DFT results

- As$_2$SSe$_2$ [#166], neutral As-on-S antisite (AsS), 35 atoms/cell: HSE06+D3(BJ) (remark: doubtful: the cells may differ in a second way, such as a distortion that only some of them made, so their differences needn't come from the stated change) calculated widest gap in the density of states around E$_F$ 0.960 eV [lab value: undoped As2SSe2 (amorphous): optical gap = 1.62 eV (298 K, photon energy where absorption coefficient is about 8 cm-1, optical transmission)]
- Sr$_2$CaPdAl$_3$Ge$_2$ [#38]: DFT-r2SCAN DOS near E$_F$ (about ±0.4 eV) 0.391 states/eV per atom, G$_H$ 40.02 GPa, Young's modulus E in the Hill approximation 98.50 GPa, alloy formation enthalpy from the P$\bar{6}$2m parent compounds Ca$_3$PdAl$_3$Ge$_2$ and Sr$_3$PdAl$_3$Ge$_2$ 4.674 meV/atom, Voigt-Reuss-Hill Poisson ratio ν$_{VRH}$ 0.231, longitudinal wave velocity of the polycrystalline aggregate 5.010 km s⁻¹
- La$_2$Fe$_2$O$_3$S$_2$ [#139]: DFT-HSE06 (remark: doubtful) calculated bandgap 1.10 eV
- CaAgGa$_4$ [#12], (001)-oriented surface, thickness t = 15.5 Å: DFT-PBEsol DOS near E$_F$ (about ±0.2 eV) 0.412 states/eV per atom
- Ba$_2$PbBr$_3$I$_3$ [#189]: r2SCAN-L formation enthalpy -1.93 eV/atom
- Cd$_2$HgSTe$_2$ [#119], neutral Te-on-Cd antisite (TeCd), vs. pure elements, 30 atoms/cell: SevenNet-l3i5 (machine-learned potential) E$_f$ 1.55 eV
- NbRu4CuAl4 [Amm2], (010) surface, 6.3 Å film: BEEF-vdW work function φ 4.87 eV
- Na2ZnPH [P21/m]: PET-OMat-S (machine-learned potential) formation enthalpy -0.34 eV/atom
- CrIr$_2$Zn [#123], neutral Ir-site vacancy (VIr), 32 atoms/cell: DFT-PBEsol DOS near E$_F$ (about ±0.4 eV) 0.760 states/eV per atom
- Sc$_6$As$_2$SeS$_3$ [#5]: DFT-PBEsol DOS near E$_F$ (about ±0.4 eV) 0.430 states/eV per atom, G$_H$ 59.00 GPa, Young's modulus E in the Hill approximation 147.7 GPa, Γ-point frequency of the computational cell's topmost phonon branch 328.4 cm⁻¹, alloy formation enthalpy from the Immm parent compounds Sc$_3$AsSe$_2$ and Sc$_3$AsS$_2$ 1.217 meV/atom, Voigt-Reuss-Hill Poisson ratio ν$_{VRH}$ 0.251
- Na$_2$TlBiI$_6$ [#146], neutral Na-site vacancy (VNa) (site 1 of 2), 30 atoms/cell: DD-r2SCANH calculated energy gap between occupied and unoccupied states 0.000 eV
- Zr$_3$PtNi$_2$Zn$_3$ [#189]: DFT-PBEsol formation enthalpy -0.56 eV/atom